Calculated properties

CoNi2Pt2Pd [I-4m2] | PBEsol | cell volume per atom: 12.8 Å³/atom
PbSn2S2Se [Cmc21] | PBEsol | cell volume per atom: 26.0 Å³/atom
Na4C4P3N [Fmm2] | HSE06 | cell volume per atom: 22.5 Å³/atom
TaW3N4 [C2] | HSE06 | cell volume per atom: 10.2 Å³/atom
InGa3Al8As12 [Cm] | PBEsol | cell volume per atom: 23.3 Å³/atom
ordered Na0.5Li0.5MnCl3 [R3] | SevenNet-0 (machine-learned potential) | cell volume per atom: 22.6 Å³/atom
CsK3NiO4 [Cm] | HSE06 | cell volume per atom: 19.8 Å³/atom
MgZnGa [P-6m2] | PET-OMat-S (machine-learned potential) | cell volume per atom: 18.1 Å³/atom
Sc3Pt2Ag3 [P-62m] | PBEsol | cell volume per atom: 18.3 Å³/atom
HfZrO [P3m1] | SevenNet-0 (machine-learned potential) | cell volume per atom: 15.1 Å³/atom
KGaS2 [Pna21] | PBEsol | cell volume per atom: 25.4 Å³/atom
ZnGe2O5 [C2/c] | PBEsol | cell volume per atom: 11.4 Å³/atom
LiAgHgSnS3Te [P1] | LDA | cell volume per atom: 24.4 Å³/atom
HfZrMnSi2 [C2/m] | PET-OMat-S (machine-learned potential) | cell volume per atom: 16.1 Å³/atom
HfMoGe [Pnma] | r2SCAN | cell volume per atom: 17.0 Å³/atom
CdSiN2 [Pna21] | PBEsol | cell volume per atom: 11.8 Å³/atom